DFT results

Within DFT-PBEsol, chromium-site niobium (Nb_Cr) in chromium iron arsenide (CrFeAs) (P-62m) (substituted fraction x = 1/9) (remark: not the ground state) is found to have a near-Fermi-level density of states (DOS, window half-width ≈ 0.4 eV) of 1.015 states/eV per atom, a spin polarization near the Fermi level of 19.57 %, a net spin magnetisation per cell of 14.03 μ_B and a largest on-site spin moment of 1.978 μ_B.
A neutral ruthenium-on-tungsten antisite defect (Ru_W) in intermetallic WMo2Ru5 (Fmm2) (32-atom supercell) was studied in MS2, where its near-Fermi-level density of states (DOS, window half-width ≈ 0.4 eV) equals 0.872 states/eV per atom.
Ti substituting for Zr in Sr2ZrAlO6 (Fm-3m) (1 in 4) was studied in hybrid DFT (HSE06) (remark: doubtful: the cells may be in different spin or electronic states, so their differences needn't come from the stated change), where its near-Fermi-level density of states (DOS, window half-width ≈ 0.4 eV) equals 0.228 states/eV per atom.
A neutral vacancy on the carbon sublattice (v_C) in CN4V2W3 (P3m1) (40-atom supercell) was studied in r²SCAN+SOC (remark: doubtful: the average over energy may be far from the value at the Fermi level itself, and can even change the other way), where its near-Fermi-level density of states (DOS, window half-width ≈ 0.4 eV) equals 0.435 states/eV per atom.